Calculated properties

Nd-doped polar orthorhombic ZrO2 (Pca2₁) with Nd on 6.25% of cation sites and charge-compensating vacancies on 1.56% of O sites, -2% biaxial strain relative to the polar phase's (111) plane, lowest-energy orientation for this phase, one Zr30Nd2O63 SQS cell by r2SCAN+rVV10 (remark: not checked against measurements) → total energy difference with respect to the Pca2_1 ferroelectric film -0.8 meV per formula unit
Sc-doped polar orthorhombic HfO2 (Pca2₁) with Sc on 6.25% of cation sites and charge-compensating vacancies on 1.56% of O sites, -1% biaxial strain relative to the polar phase's (001) plane, lowest-energy orientation for this phase, one Hf30Sc2O63 SQS cell by r2SCAN (remark: not checked against measurements) → total energy difference with respect to the Pca2_1 ferroelectric film 0.0 meV per formula unit
Hf0.5Zr0.5O2, polar orthorhombic Pca21 structure, O sublattice 1.56% vacant with no charge compensation, -2% biaxial strain relative to the polar phase's (111) plane, lowest-energy orientation for this phase, one Hf16Zr16O63 SQS cell by LDA (remark: not checked against measurements) → total energy difference with respect to the Pca2_1 ferroelectric film -0.2 meV per formula unit
Al:Hf0.5Zr0.5O2 in the antipolar Pbca phase, 12.5 cation% Al, with compensating V_O on 3.12% of O sites, 0% biaxial strain relative to the polar phase's (111) plane, lowest-energy orientation for this phase, one Hf14Zr14Al4O62 SQS cell by r2SCAN+rVV10 (remark: not checked against measurements; the polar phase is strongly distorted; a more distorted form of the stress-free polar phase is lower) → total energy difference with respect to the Pca2_1 ferroelectric film 1.5 meV per formula unit
tetragonal (P42/nmc) Hf0.5Zr0.5O2 with Ce on 12.5% of the cation sites, clamped to the polar phase's (001) plane at 0% biaxial strain, in its own lowest orientation, one quasi-random Hf14Zr14Ce4O64 cell by LDA (remark: the same calculation in r2SCAN+rVV10 missed its lab check) → total energy difference with respect to the Pca2_1 ferroelectric film 21.0 meV per formula unit
Gd:HfO2 in the antipolar Pbca phase, 6.25 cation% Gd, with compensating V_O on 1.56% of O sites, 0% biaxial strain relative to the polar phase's (111) plane, lowest-energy orientation for this phase, one Hf30Gd2O63 SQS cell by LDA (remark: not checked against measurements) → total energy difference with respect to the Pca2_1 ferroelectric film -10.8 meV per formula unit
antipolar orthorhombic (Pbca) HfO2 with Ba on 6.25% of the cation sites and compensating vacancies on 3.12% of the O sites, clamped to the polar phase's (111) plane at +2% biaxial strain, in its own lowest orientation, one quasi-random Hf30Ba2O62 cell by HSE06 on r2SCAN+rVV10 geometries (remark: not checked against measurements) → total energy difference with respect to the Pca2_1 ferroelectric film -11.2 meV per formula unit
Pbcn-phase HfO2 with In substituting 6.25% of the cations, compensated by O vacancies at 1.56% of O sites, 0% biaxial strain relative to the polar phase's (001) plane, lowest-energy orientation for this phase, one Hf30In2O63 SQS cell by HSE06 on r2SCAN+rVV10 geometries (remark: not checked against measurements) → total energy difference with respect to the Pca2_1 ferroelectric film 21.2 meV per formula unit